Simulation summary

Q: What does r²SCAN give for Hf7B6C3 (Cmmm)?
A: The absorption of a small sphere in water (400 to 700 nm) is 12 μm²/μm³ and the absorption of a small sphere in water (700 to 1350 nm) is 5.1 μm²/μm³.